Simulation summary

With HISS, we obtain for an O vacancy with added N near the interface of amorphous HfO2 on amorphous InGaZn4O7 (2.7 Å into the amorphous InGaZn4O7 from interface 1) (remark: one site in one model; shallow levels aren't counted; the passivant doesn't stay bonded at the defect; the defect moves or rebonds away from this site; includes a wider rearrangement of the stack; a more oxidized form may be more stable; its depth differs with its charge) a most stable defect charge state with the Fermi energy at the amorphous InGaZn4O7 valence-band edge of 5 e.